| crystal | case | functional | remark | result |
|---|---|---|---|---|
| Si(111) with one H on each top Si atom | etch step (*Si)SiF3 → *SiF + SiF2(g) (SiF2 leaving), cell area 1.15 nm² | transition-state theory on RPBE//r2SCAN+rVV10 | r2SCAN+rVV10 missed its lab check on barriers; the products lie above the transition state | log10 of the rate constant of the barrier-crossing step at 25 °C, with k in s⁻¹ -21.9; log10 of the rate constant of the barrier-crossing step at 250 °C, with k in s⁻¹ -6.8; log10 of the rate constant of the barrier-crossing step at 600 °C, with k in s⁻¹ 1.3 |
| otherwise clean GaN(10-10) | reaction H* + H* → H2(g) (recombinative desorption) at two bonded surface atoms (Ga-H and N-H), 1.32 nm² cell | transition-state theory on rev-vdW-DF2//r2SCAN+rVV10 | r2SCAN+rVV10 missed its lab check on barriers | log10 of k in 1/s for the activated step at a temperature of 700 °C 1.6; log10 of k in 1/s for the activated step at a temperature of 900 °C 3.7; log10 of k in 1/s for the activated step at a temperature of 1100 °C 5.1 |
| a-SiO2 surface, OH coverage 4.1 nm⁻² | reaction O-H* + O-HfI3* → (O)2HfI2* + HI (later ligand exchange; following O-H* + HfI4 → O-HfI3* + HI; the grafted Hf is bonded to one O and one OH of the surface), surface supercell of 1.45 nm² | transition-state theory on RPBE//r2SCAN+rVV10 | r2SCAN+rVV10 missed its lab check on barriers; one patch of a glass that a learned potential made; the products lie above the transition state | log10 of k in 1/s for the activated step at a temperature of 100 °C 3.5; log10 of k in 1/s for the activated step at a temperature of 200 °C 5.5; log10 of k in 1/s for the activated step at a temperature of 300 °C 6.9; log10 of k in 1/s for the activated step at a temperature of 400 °C 7.8 |
| clean Ge-terminated Si(001)-(2×1) | reaction In (adatom) + Ge (top layer) → In (top layer) + Ge (adatom) (an adatom's exchange into the top layer), surface supercell of 2.36 nm² | transition-state theory on RPBE//r2SCAN+rVV10 | not checked against measurements; its electronic state is in doubt | log10 of k in 1/s for the activated step at a temperature of 400 °C 2.2; log10 of k in 1/s for the activated step at a temperature of 600 °C 4.6; log10 of k in 1/s for the activated step at a temperature of 800 °C 6.1; log10 of k in 1/s for the activated step at a temperature of 1000 °C 7.2 |
| bare Cu(110) | reaction MoCl5 → MoCl4* + Cl* (dissociative adsorption), 1.08 nm² cell | transition-state theory on r2SCAN+rVV10 | this method missed its lab check on barriers | log10 of the rate coefficient in s⁻¹ for crossing the barrier out of the adsorbed state at 100 °C 9.0; log10 of the rate coefficient in s⁻¹ for crossing the barrier out of the adsorbed state at 200 °C 9.9; log10 of the rate coefficient in s⁻¹ for crossing the barrier out of the adsorbed state at 300 °C 10.4; log10 of the rate coefficient in s⁻¹ for crossing the barrier out of the adsorbed state at 400 °C 10.8 |
| hydroxylated bixbyite In2O3(111), OH_br density = 3.4 nm⁻² (br = bridging) | reaction O-H* + O-InMe2* → (O)2InMe* + CH4 (later ligand exchange; following O-H* + InMe3 → O-InMe2* + CH4; the grafted In is bonded to one O and one OH of the surface), surface supercell of 1.78 nm² | transition-state theory on RPBE//r2SCAN+rVV10 | r2SCAN+rVV10 missed its lab check on barriers; a lower path may exist | log10 of k in 1/s for the activated step at a temperature of 100 °C -2.8; log10 of k in 1/s for the activated step at a temperature of 200 °C 0.6; log10 of k in 1/s for the activated step at a temperature of 300 °C 2.8; log10 of k in 1/s for the activated step at a temperature of 400 °C 4.4 |
| Ge(100)-(2×1):Cl with one Cl on each dimer atom | etch step (*Ge)GeCl3 + Cl(g) → *Ge• + GeCl4(g) (Cl• breaking the last Ge-Ge back bond; once the site has reacted with 2 Cl2), cell area 1.28 nm² | transition-state theory on HSE06-D3(BJ)//r2SCAN+rVV10 with a ωB97M-V cluster correction | r2SCAN+rVV10 missed its lab check on barriers; includes the strain of a crowded layer; semilocal DFT tends to lower or remove radicals' barriers | log10 of the unimolecular rate constant in s⁻¹ at 25 °C, adsorbed state to transition state 3.6; log10 of the unimolecular rate constant in s⁻¹ at 250 °C, adsorbed state to transition state 7.3; log10 of the unimolecular rate constant in s⁻¹ at 600 °C, adsorbed state to transition state 9.3 |
| W(110) with 3.5×10¹⁴ cm⁻² F adsorbed on the terrace | etch step *WO2 + *F → WO2F(g) (the W is an adatom, and takes F from the terrace), cell area 1.13 nm² | transition-state theory on rev-vdW-DF2//r2SCAN+rVV10 | not checked against measurements; a higher saddle may lie on the way; the products lie above the transition state | log10 of the rate constant of the barrier-crossing step at 25 °C, with k in s⁻¹ -2.6; log10 of the rate constant of the barrier-crossing step at 250 °C, with k in s⁻¹ 3.9; log10 of the rate constant of the barrier-crossing step at 600 °C, with k in s⁻¹ 7.4 |
| TiO2(110) (rutile, fluorinated, terminal F: 5.2 nm⁻², bridging F: 5.2 nm⁻²) | etch step *TiF + *O + HF(g) + HF(g) → *TiF-F + *O-H + HF(g) (HF splitting its H-F bond over TiF and O, with a second HF as the proton's relay), cell area 1.15 nm² | transition-state theory on ωB97M-V//r2SCAN+rVV10 | not checked against measurements; sensitive to the slab's thickness; the products lie above the transition state; the surface is metastable, as it has a lower form | log10 of the unimolecular rate constant in s⁻¹ at 25 °C, adsorbed state to transition state -12.5; log10 of the unimolecular rate constant in s⁻¹ at 250 °C, adsorbed state to transition state -2.6; log10 of the unimolecular rate constant in s⁻¹ at 600 °C, adsorbed state to transition state 2.5 |
| (0001) surface of β-Si3N4 terminated by OH (6.0 nm⁻²) and NH (6.0 nm⁻²) | etch step (*N)2(*NH)Si(OH) + HF(g) + HF(g) → (*N)2SiF(OH)···*NH2 + HF(g) (HF adding across the Si-N back bond (to *NH), with a second HF as the proton's relay), in-plane cell area of 1.50 nm² | transition-state theory on rev-vdW-DF2//r2SCAN+rVV10 | r2SCAN+rVV10 missed its lab check on barriers; a higher saddle may lie on the way; the products lie above the transition state; the surface is metastable, as it has a lower form | common logarithm of the rate coefficient in s⁻¹ for crossing the barrier from the adsorbed state at 25 °C -3.3; common logarithm of the rate coefficient in s⁻¹ for crossing the barrier from the adsorbed state at 250 °C 3.2; common logarithm of the rate coefficient in s⁻¹ for crossing the barrier from the adsorbed state at 600 °C 6.6 |
| Mo(110) with 8.0×10¹⁴ cm⁻² F adsorbed on the terrace | etch step *MoOF3 + *F → MoOF4(g) (the Mo is an adatom, and takes F from the terrace), cell area 1.12 nm² | transition-state theory on rev-vdW-DF2//r2SCAN+rVV10 | not checked against measurements; a higher saddle may lie on the way; the products lie above the transition state; the reference surface isn't in its lowest form | log10 of the rate constant of the barrier-crossing step at 25 °C, with k in s⁻¹ -1.4; log10 of the rate constant of the barrier-crossing step at 250 °C, with k in s⁻¹ 4.5; log10 of the rate constant of the barrier-crossing step at 600 °C, with k in s⁻¹ 7.6 |
| clean Si0.75Ge0.25(001)-(2×1) at the in-plane lattice constant of Si (−1.0% strain) | reaction B (adatom) + Si (top layer) → B (top layer) + Si (adatom) (an adatom's exchange into the top layer), surface supercell of 2.36 nm² | transition-state theory on HSE06-D3(BJ)//r2SCAN+rVV10 | not checked against measurements; one random arrangement of the alloy | log10 of k in 1/s for the activated step at a temperature of 400 °C 6.2; log10 of k in 1/s for the activated step at a temperature of 600 °C 7.8; log10 of k in 1/s for the activated step at a temperature of 800 °C 8.8; log10 of k in 1/s for the activated step at a temperature of 1000 °C 9.5 |
| otherwise H-passivated Si(001)-2×1 surface | reaction AsH3(g) → AsH2* + H* (dissociative adsorption; AsH2 goes to the Si atom and H to the Ge atom) at the two atoms of one dimer (bare Si and bare Ge), surface supercell of 2.36 nm² | transition-state theory on ωB97M-V//r2SCAN+rVV10 | r2SCAN+rVV10 missed its lab check on barriers | log10 of the rate coefficient in s⁻¹ for crossing the barrier out of the adsorbed state at 800 °C 9.0; log10 of the rate coefficient in s⁻¹ for crossing the barrier out of the adsorbed state at 1000 °C 9.5 |
| clean Si(001)-2×1 | reaction PH3(g) → PH2* + H* (dissociative adsorption; PH2 goes to the Si atom and H to the Ga atom) at the two atoms of one dimer (bare Si and bare Ga), 2.36 nm² cell | transition-state theory on RPBE//r2SCAN+rVV10 | r2SCAN+rVV10 missed its lab check on barriers; the adsorbed state is at another site | log10 of the rate coefficient in s⁻¹ for crossing the barrier out of the adsorbed state at 400 °C 5.3; log10 of the rate coefficient in s⁻¹ for crossing the barrier out of the adsorbed state at 600 °C 7.0; log10 of the rate coefficient in s⁻¹ for crossing the barrier out of the adsorbed state at 800 °C 8.1; log10 of the rate coefficient in s⁻¹ for crossing the barrier out of the adsorbed state at 1000 °C 8.8 |
| adsorbate-free Rh(111) | reaction Et* + H* → C2H6 (ligand's removal by adsorbed hydrogen; following C2H6 → Et* + H*), surface supercell of 0.99 nm² | transition-state theory on RPBE//r2SCAN+rVV10 | not checked against measurements; its electronic state is in doubt; r2SCAN+rVV10's magnetism here may be an artefact | log10 of k in 1/s for the activated step at a temperature of 100 °C 8.8; log10 of k in 1/s for the activated step at a temperature of 200 °C 9.9; log10 of k in 1/s for the activated step at a temperature of 300 °C 10.6; log10 of k in 1/s for the activated step at a temperature of 400 °C 11.1 |
| hydroxylated α-Al2O3(0001), with 15.3 bridging OH per nm² | reaction O-H* + HfBr4 → O-HfBr3* + HBr (first ligand exchange), 1.37 nm² cell | transition-state theory on r2SCAN+rVV10 | this method missed its lab check on barriers; a lower path may exist | log10 of the rate coefficient in s⁻¹ for crossing the barrier out of the adsorbed state at 100 °C -5.1; log10 of the rate coefficient in s⁻¹ for crossing the barrier out of the adsorbed state at 200 °C -1.2; log10 of the rate coefficient in s⁻¹ for crossing the barrier out of the adsorbed state at 300 °C 1.4; log10 of the rate coefficient in s⁻¹ for crossing the barrier out of the adsorbed state at 400 °C 3.2 |